We ran Boltzmann equation in PET-OMat, on a structure that the potential relaxed and DFT didn't on Rb2UMoSb2O12 in Pmc21 (temperature: 300) and found that its share of the lattice thermal conductivity that is tunnelling between modes at 300 K by the Boltzmann equation in a learned potential is 35.00 %, its share of the heat-carrying phonons' scattering that is by four-phonon collisions at 300 K by the Boltzmann equation in a learned potential is 9.0 %, its free path beyond which half of the heat is carried at 300 K by the Boltzmann equation in a learned potential is 2.4 nm, its lattice thermal conductivity along a at 300 K by the Boltzmann equation in a learned potential is 1.41 W/(m K), its lattice thermal conductivity along b at 300 K by the Boltzmann equation in a learned potential is 1.03 W/(m K) and its lattice thermal conductivity along c at 300 K by the Boltzmann equation in a learned potential is 1.05 W/(m K). We ran Boltzmann equation in r²SCAN on NaMnAs in P4/nmm (temperature: 300) (remark: without scattering by spins) and found that its mean lattice thermal conductivity at 300 K by the Boltzmann equation in r2SCAN is 4.47 W/(m K), its lattice thermal conductivity in r2SCAN at 300 K in the worst direction is 2.41 W/(m K) and its ratio of the lattice thermal conductivity in r2SCAN at 300 K in the best direction to that in the worst is 2.3. We ran r²SCAN+rVV10 on NH4In4I5 in Cmm2 and found that its energy of formation is -0.48 eV per atom. We ran r2SCAN on Mg3Ta3W2Au4 in P4/mmm and found that its bulk modulus is 140 GPa. When the CaMgZn4N4(0001) surface in P-3m1 is calculated with r2SCAN, the surface energy is 0.82 J/m². When tungsten sulfoselenide in P-6m2 is calculated with r²SCAN+D4, the volume is 19.5 Å³ per atom. We ran r²SCAN+U on Hg2Ni3O8 in C2/m (temperature: 300) and found that its lattice thermal conductivity in its best direction at 300 K by the Boltzmann equation in r2SCAN+U is 8.91 W/(m K), its mean lattice thermal conductivity with one isotope of each element at 300 K by the Boltzmann equation in r2SCAN+U is 6.63 W/(m K), its share of the heat-carrying phonons' scattering that is by four-phonon collisions at 300 K by the Boltzmann equation in r2SCAN+U is 5.3 %, its free path beyond which half of the heat is carried at 300 K by the Boltzmann equation in r2SCAN+U is 27.6 nm, its lattice thermal conductivity along a at 300 K by the Boltzmann equation in r2SCAN+U is 5.53 W/(m K) and its lattice thermal conductivity along b at 300 K by the Boltzmann equation in r2SCAN+U is 6.00 W/(m K). When Mo4ReSi3 in I4/mcm (spin-orbit: if heavy) is calculated with Eliashberg theory (on r²SCAN's linear response, with PBEsol's spin-orbit correction), the coherence length without defects in r2SCAN, with any correction for spin-orbit coupling is 34 nm, the spread of the superconducting gap over the Fermi surface in r2SCAN, with any correction for spin-orbit coupling is 31 % and the product of λ and the phonons' mean square energy in r2SCAN, with any correction for spin-orbit coupling is 389 meV². When CuIn2PS2 in I-4m2 (temperature: 300) is calculated with HSE06, the lattice thermal conductivity along c at 300 K by the Boltzmann equation in HSE06 is 7.33 W/(m K). When La3RhAu5In3 in P3m1 is calculated with r2SCAN, the width of the hyperbolic range of photon energy is 0.00 eV, the chroma C* is 15, the lightness L* is 77, the redness a* is 7, the yellowness b* is 14 and the least plasma energy over polarisations is 2.80 eV. We ran r²SCAN's bands fitted to HSE06's (with spin-orbit coupling) on Au2InGaTe4 in I222 (temperature: 600, bands: hse06, carriers: electrons, doping: 19) and found that its band gap of the bands used, in HSE06 with spin-orbit coupling is 1.15 eV. We ran r2SCAN on PrY4PtAu4Ga30 in P4/m and found that its energy of formation is -0.39 eV per atom. We ran r²SCAN+rVV10 on CdIn2GeN4 in I-42m (temperature: 300, grain: 20) and found that its lattice thermal conductivity along c at 300 K by the Boltzmann equation in r2SCAN is 34.60 W/(m K). When Sc4BiS2 in Cmcm is calculated with the Boltzmann equation for a metal (on r²SCAN's electron-phonon coupling, with PBEsol's spin-orbit correction), the mean free path of electrons at 300 K in r2SCAN, with any correction for spin-orbit coupling is 4.9 nm, the phonon-limited resistivity at 300 K is 77.89 μΩ cm, the resistivity at 300 K of a square wire 8 nm wide in r2SCAN, with any correction for spin-orbit coupling is 77.5 μΩ cm, the Drude lifetime of the electrons at 300 K in r2SCAN, with any correction for spin-orbit coupling is 14.7 fs, the ratio of the highest to the lowest resistivity by direction in r2SCAN, with any correction for spin-orbit coupling is 1.86 and the phonon-limited resistivity at 300 K along the best direction in r2SCAN, with any correction for spin-orbit coupling is 58.97 μΩ cm. When GdNiO3 in Pnma is calculated with r²SCAN+DMFT at 600 K, the resistivity's change with a tenth of the assumed scattering rate is 24 % and the paramagnet's electronic thermal conductivity at 600 K by DMFT is 5.4 W/(m K). We ran r²SCAN+U on the Ni4SiO7(11-20) surface in P63 and found that its ionization potential is 5.93 eV. We ran r²SCAN+rVV10 on the MgPdO3(0001) surface in P-31c and found that its surface energy is 0.88 J/m². When SrIn4O6 in Cmcm is calculated with r2SCAN, the width of the clear window above the lowest plasmon is 0.00 eV, the width of the hyperbolic range of photon energy is 0.56 eV, the chroma C* is 38, the lightness L* is 47, the redness a* is 20 and the yellowness b* is 32. We ran revTPSS on AgGa4Al4 in I4/mmm and found that its energy of formation is -0.01 eV per atom. We ran r²SCAN+rVV10, from the optical spectrum on La4GeI5 in C2/m and found that its plasma energy of the free electrons is 1.82 eV. We ran r²SCAN, for the best-conducting or the mean polarisation on Y4ZnS3 in I4/mmm (remark: above a zero of ε1 at 0.79 eV that is too damped to count) and found that its energy of the lowest plasmon for the best-conducting or the mean polarisation is 12.62 eV. We ran HSE06+D3 on InSe in R3m and found that its volume is 28.1 Å³ per atom. We ran r2SCAN on Ca2NbO4 in Pbam and found that its largest atomic moment is 0.41 μB, its magnetisation is 0.00 T and its lead of parallel spins over the best other order is -30 meV per magnetic atom. When CrFeB8 in P21212 is calculated with r2SCAN, the energy of formation is -0.18 eV per atom.